DFT results

| compound | symmetry | case | theory | remark | result |
|---|---|---|---|---|---|
| polar Pca2₁ phase of HfO2 with 6.25 cat.% Y and 6.25 cat.% Ta | - | coherent with the (001) plane of the polar phase at 0% biaxial strain, in its own most stable orientation, one SQS supercell (Hf28Y2Ta2O64) | r2SCAN | not checked against measurements | shortest pseudocubic lattice parameter 5.042 angstrom; intermediate pseudocubic lattice constant 5.071 angstrom; longest edge of the pseudocubic cell 5.255 angstrom |
| all-amorphous Al2O3-on-In3GaZn2O8 stack | - | Zn atom (bonded to 4 O at 1.91 to 2.05 Å; 1.7 Å from the defect's centre; 5.2 Å into the amorphous In3GaZn2O8 from the interface) at an O vacancy (charge +2; 5.2 Å into the amorphous In3GaZn2O8 from the interface) in a stack | HSE06 ΔSCF | atoms' shifts narrowly missed their lab check; one small model of the interface; includes a wider rearrangement of the stack | Zn 2p core-level shift relative to the same atom in the defect-free structure 0.62 eV |
| epitaxial Mg film lattice-matched in plane to bare cubic TaN(100) | - | - | rev-vdW-DF2 | the same calculation in r2SCAN+rVV10 missed its lab check on wetting; depends on the slab's thickness, as the crystal is unstable; includes a change of the substrate itself; a soft, vacancy-free slab, unlike the real crystal | differential formation energy per atom of monolayer 1, unstrained bulk metal reference (wetting if negative) -0.33 eV; Δγ = (E_ML/sub − E_sub − N E_bulk)/A -0.55 J/m^2 |
| amorphous In-Ga-Zn oxide (In:Ga:Zn = 1:4:1) | - | O atom (bonded to 3 Ga; 3.28 Å from the defect) at an O vacancy (charge +2; the missing O was bonded to 3 In and 1 Ga; nearest metals In at 2.4 Å, In at 2.5 Å, In at 2.5 Å, Ga at 2.5 Å and Ga at 3.2 Å) | LAK on r2SCAN geometries | such values missed their lab check; a learned potential made the glass; includes a lasting rearrangement of the glass | ¹⁷O NMR quadrupolar coupling parameter C_Q 3.14 MHz |
| monoclinic zirconium oxide | - | C_{O}, 3-coordinate O site, mean O–Zr bond length 2.09 Å, spin-only moments 2 μB (charge +2) and 1 μB (charge +1), charge +1 in a higher-lying local minimum | DD-r2SCAN | one charge is never the lowest (negative U); the spin is unsure | mass-weighted lattice relaxation ΔQ between the +2 and +1 charge states 2.03 amu^½ Å; peak atomic displacement for the +2/+1 charge-state pair 0.12 angstrom |
| MgO | Fm-3m | B on Mg's site next to Sc on Mg's site, charge +2, Cs symmetry, local vibrational mode: the 2nd highest of 4 | HSE06 at r2SCAN's lattice | its lab check passed, but had no case like this | wave number within the harmonic approximation 1179 cm-1 |
| Al vacancy near the interface of Si3N4 deposited on the polar faces of Al0.25Ga0.75N | - | 3.9 Å into the Al0.25Ga0.75N from interface 2, the N face, (000-1), of Al0.25Ga0.75N against Si3N4, at a site bonded to 4 N, Fermi level at the VBM of Al0.25Ga0.75N, against fcc Al | HSE06 | one site in one model; a hybrid's energy for a metal is a doubtful reference; not checked against measurements | E_f (q = +1) 8.36 eV; E_f (q = 0) 9.43 eV; E_f (q = -1) 11.00 eV |
| Al3N4Y | No. 8 | bismuth-for-aluminum substitution, ordered alloy, Wyckoff position 2a, coordinated by 4 N at an average distance of 1.96 Å | r2SCAN with HSE06 band edges | a further charge may be stable | max. stable charge state q 2 e; lower limit of the stable charge states -2 e |
| hydroxylated (-111) surface of monoclinic HfO2 (2.3 terminal OH/nm², 2.3 bridging OH/nm², 2.3 H2O/nm²) | - | C atom (in C5HF6O2; bonded to 3 F and C; one of 2 alike) of reacted hexafluoroacetylacetone (enol) (split into C5HF6O2 (on Hf) and H (on O)), coverage = 0.76/nm2 | r2SCAN ΔSCF on r2SCAN+rVV10 geometries | its lab check passed, but had no case like this; other products may be lower | C 1s core-level binding energy (CLBE, from the surface's pre-adsorption vacuum level, aligned to one measured peak) 297.37 eV |
| sapphire (aluminium oxide) | - | Ga_{Al}-V_{Al} pair, charge 0, spin 3/2, about C1 symmetry, nucleus: O with 2 Al at 1.87 to 1.93 Å and 1 Ga at 2.03 Å, with the most spin | r2SCAN on HSE06 geometries | a state with opposed spins is lower; the ground state is unsure | quadrupolar coupling constant χ of oxygen-17 -11.4 MHz; net unpaired spin inside the atomic Voronoi polyhedron 0.699 electrons |
| Hf0.5Zr0.5O2:Eu (12.5 cat%) in the monoclinic P21/c phase with compensating V_O on 3.12% of sites | - | cell and ions relaxed to zero stress, single Hf14Zr14Eu4O62 SQS cell | r2SCAN | not checked against measurements | average ion-clamped dielectric constant ε_∞ 4.59 |
| the aqueous cleavage of the Zr-O bond of Zr(OH)3-OZr(OH)3 (a cluster model of ZrO2) by HO2⁻ (keeping its O-O bond) | - | 3 further explicit waters, etchant at 1 mol/L, a path on which the metal first binds the new group | B3LYP-D4/C-PCM | this method missed its lab check; the metal has fewer neighbors than in many solids, so may react far more easily than its film; the metal may hold too few waters; ωB97M-V's barriers on metals are below measured ones; forms with a further bridge, which can be much lower, were left out | Gibbs energy change at 25 °C on going from the structure at the foot of the ωB97M-V barrier to the one at its top 26.3 kJ mol⁻¹ |
| amorphous InGaZnO4 with 6.9 OH/nm² | - | band of the wag of SiH2 bonded to two O (mixed with the antisymmetric Si-O stretch of O bonded to Ga and Si; one mode per cell) at the reacting site after the step O-H* + O-SiH3* → (O)2SiH2* + H2 (earlier: SiH3(NiPr2) binds at O-H and loses NiPr2 as HNiPr2), slab model with a cell area of 1.2 nm² | r2SCAN+rVV10 | not checked against measurements; one small patch, and a learned potential made the glass; the product may have lower forms | absolute IR intensity A per cell (E-field perpendicular to the surface) 0.8 km/mol |
| water-induced Si–O bond scission of Si(OH)3-OH in aqueous medium | - | microsolvated with 1 extra H2O, in neat H2O, associative (via adduct) | B3LYP-D4/C-PCM | this method missed its lab check | Gibbs energy change at 25 °C on going from the structure at the foot of the ωB97M-V barrier to the one at its top 111.0 kJ mol⁻¹ |
| Nb4N3 | I4/mmm | interstitial Ti | r2SCAN | not checked against measurements | dissolution energy of Ti, referenced to bulk Ti 5.62 eV |
| bond scission in Si3H8* giving SiH3SiH2* and SiH3* on the Si-terminated (10-12) facet of TaSi2 bearing 11.8 Si adatoms per nm² | - | periodic surface cell of 1.53 square nanometres | harmonic transition-state theory on optB88-vdW//rev-vdW-DF2 | the same calculation in rev-vdW-DF2 missed its lab check on clean surfaces' barriers | log10 k_f(200 °C) in s⁻¹ -0.3; log10 k_f(300 °C) in s⁻¹ 1.8; log10 k_f(400 °C) in s⁻¹ 3.3; log10 of the backward rate constant in site⁻¹ s⁻¹ at 300 °C and unit coverages -9.3; log10 of the reaction probability per incident gas molecule at 300 °C -8.4 |
| wurtzite AlN | P63mc | Ge on Al's site next to Ti on Al's site, charge -2, atom: N with 3 Al at 1.79 to 1.98 Å and 1 Ti at 1.89 Å, 1.9 Å from the defect | PBEsol ΔSCF on r2SCAN geometries | such values missed their lab check | N 1s core-level binding energy shift from the defect-free crystal -2.28 eV |
| amorphous SiO2 with 4.1 OH/nm² | - | loss peak (mostly the bend of OH bonded to Si) in the infrared difference spectrum (after less before, reacting groups only, field normal to the surface, 20 cm-1 line width) of the step O-SiHCl2* + H2O → O-SiHCl(OH)* + HCl (earlier: SiHCl3 binds at O-H and loses Cl as HCl), slab model with a cell area of 1.5 nm² | r2SCAN+rVV10 | such values missed their lab check in r2SCAN+rVV10; one small patch, and a learned potential made the glass; the product may have lower forms | wave number (harmonic) 994 cm-1 |
| Cu_Ga near the a-Al2O3/a-InGaZnO4 interface | - | 0.5 Å from interface 2 in a-InGaZnO4, coordinated by 5 O | HSE06 | one site in one model; shallow levels aren't counted | equilibrium charge state for E_F = E_VBM of a-InGaZnO4 0.00 e; stable defect charge for the Fermi level at the bottom of the conduction band of amorphous InGaZnO4 -1 e |
| heavily doped AlSb (F-43m) with 1.56% substitution of Al by Cd ([Cd] = 2.7×10²⁰ cm⁻³) | - | periodic doping, neutral charge state, lattice vectors held at pristine r2SCAN+rVV10 values, SOC off | r2SCAN | not checked against measurements | depth of the Fermi level below the VBM 0.105 eV; depth of the Fermi level below the CBM 1.521 eV |
| substrate-free TiO2 film (tetragonal rutile, P42/mnm) with (110) orientation and 6 layers of cations | - | 2×1 lateral cell (38 Å²), no adsorbates, 1 substitutional Ge at Ti sites, dopants in the film centre | r2SCAN+rVV10 | not checked against measurements; the k-mesh can miss a band edge | ionisation energy I (mean of top and bottom faces) 7.61 eV; χ (mean of both faces) 5.33 eV; calculated E_gap (counting any surface states) 2.28 eV |
| bare GaAs(110) | - | C atom (bonded to O, and to Ga of the surface) of intact adsorbed CO, coverage 0.74 per nm² | r2SCAN ΔSCF on r2SCAN+rVV10 geometries | its lab check passed, but had no case like this; less sure, as electrons probably drifted into a level that the hole pulls down | C 1s core-level binding energy (CLBE, from the surface's pre-adsorption vacuum level, aligned to one measured peak) 292.23 eV |
| bond-breaking step CH3CH2I* → C2H5* + I* on iodine-precovered molybdenum (110), 5.3 I nm⁻² | - | periodic surface cell of 1.12 square nanometres | r2SCAN+rVV10//rev-vdW-DF2 | not checked against measurements; the layer rearranges into a higher form than its reference, and a lower one may exist | reaction energy for separately adsorbed reactants and products -1.13 eV |
| cubic carbon | Fd-3m, #227 | I_{C}, charge state +2, 1 unpaired electron, free-carrier scattering neglected, defect concentration 1 × 10²⁰ cm⁻³ | HSE06 (partly with r2SCAN force constants) + T-matrix and Boltzmann transport | the same calculation in r2SCAN missed its lab check on dopants that give free carriers; leaves out scattering by the defect's spin or reorientation; from a small supercell, whose images affect the defect strongly | avg. phonon-defect scattering rate (ΔIFC only, f = 4 THz) 5.6 ns⁻¹; avg. phonon-defect scattering rate (ΔIFC only, f = 6 THz) 74 ns⁻¹; avg. phonon-defect scattering rate (ΔIFC only, f = 8 THz) 420 ns⁻¹; avg. phonon-defect scattering rate (ΔIFC only, f = 12 THz) 160 ns⁻¹; avg. phonon-defect scattering rate (ΔIFC only, f = 16 THz) 140 ns⁻¹; avg. phonon-defect scattering rate (ΔIFC only, f = 24 THz) 120 ns⁻¹ |
| bare Ga2O3(010) in its β phase | - | ordered monolayer of C6H6O (R-OH → RO* + H*, R = phenyl, H* on a surface anion) | optB88-vdW on rev-vdW-DF2 geometries | not checked against measurements; the uncoated surface has a lower, rebuilt form; a small difference, which magnifies errors | reaction energy per additional molecule as coverage goes from 2.91 to 4.37 nm⁻² (negative if favourable) -2.0 eV |
| 4H-silicon carbide | - | vanadium-for-Si substitution paired with interstitial H, 4H polytype, charge -1, spin 1/2, on the hexagonal site of Si, about Cs symmetry, nucleus: Si with 4 C at 1.85 to 1.89 Å, 3.09 Å from the atom with the most spin, mean of 2 alike | HSE06 | a mean over unlike nuclei or directions | net unpaired spin inside the atomic Voronoi polyhedron 0.004 electrons; N_s↑ − N_s↓ in the atom's PAW sphere 0.002 electrons; l = 1 component of the spin population in the atom's PAW sphere 0.003 electrons; atomic d spin population ρ_d (PAW sphere) -0.001 electrons |
| Si-H/NH-terminated β-Si3N4(0001) at 6.0 and 6.0 nm⁻² respectively | - | etch step (*N)2(*NH)SiH + HCl(g) → (*N)(*NH)SiHCl + *NH (HCl breaking the Si-N back bond (to *N)), lateral cell size: 1.50 nm² | transition-state theory on RPBE//r2SCAN+rVV10 | r2SCAN+rVV10 missed its lab check on barriers | log10 of the elementary-step rate per free surface site in s⁻¹ from the gas at p = 1 Torr and T = 25 °C -24.2; log10 of the elementary-step rate per free surface site in s⁻¹ from the gas at p = 1 Torr and T = 250 °C -12.8; log10 of the elementary-step rate per free surface site in s⁻¹ from the gas at p = 1 Torr and T = 600 °C -6.6 |
| cubic hafnium mononitride | Fm-3m, #225 | suspended (100)-oriented film, 2.93 nm in thickness,, 13-layer slab at 300 K, current in the [001] direction | PBEsol + non-self-consistent spin-orbit coupling on rescaled r2SCAN geometries | not checked against measurements | width-normalised ballistic conductance for a chemical potential shift of -0.2 eV 33.3 G₀/nm; width-normalised ballistic conductance for a chemical potential shift of -0.1 eV 34.4 G₀/nm; width-normalised ballistic conductance for a chemical potential shift of +0.1 eV 35.3 G₀/nm; width-normalised ballistic conductance for a chemical potential shift of +0.2 eV 36.0 G₀/nm |
| NbN | P-6m2 | Be migration by the vacancy mechanism, on N's site, paired with a vacancy of N, rich limits set by the pure elements or spontaneous vacancies, ignoring other compounds | PBEsol on r2SCAN geometries | the same calculation in r2SCAN missed its lab check; diffusion in real samples may be far faster | Q with thermal equilibrium vacancies (Nb-rich limit) 4.59 eV; Q with thermal equilibrium vacancies (N-rich limit) 7.25 eV |
| reactant complex of the gas-phase ligand exchange Mo(CH2CHCH2)Cp(CO)2 + Al(C2H5)3 → Mo(C2H5)Cp(CO)2 + Al(CH2CHCH2)(C2H5)2 | - | spin multiplicity 1 | PW6B95-D3(BJ)//ωB97X-D3(BJ) | not checked against measurements | enthalpy at 298 K with respect to the infinitely separated reactants -36.5 kJ mol⁻¹ |
| the first transition state in the aqueous cleavage of the Si-H bond of SiH(SiH3)2-H (a cluster model of silicon) by HF | - | 6 further explicit waters, etchant at 1 mol/L, associative path; at this point: Si-F forms and 2 H transfers | ωB97M-V/SMD//B3LYP-D4 | - | Wiberg bond order between the central Si and the leaving H 0.81; intrinsic atomic orbital (IAO) charge on the Si center 0.31 e; IAO partial charge of the leaving hydrogen atom -0.24 e; Wiberg index for the partially formed Si-F bond 0.15 |
| indium zinc oxide (amorphous, 1 In per 5 Zn) | - | Zn atom (bonded to 4 O; 2.27 Å from the defect) at interstitial H (charge +1; as a hydroxyl; nearest metals Zn at 2.3 Å, Zn at 2.4 Å, Zn at 2.5 Å, Zn at 2.5 Å and Zn at 2.8 Å) | HSE06 on r2SCAN geometries | such values missed their lab check; a learned potential made the glass; the sign means little, as η is near 1 | ⁶⁷Zn C_Q 16.6 MHz |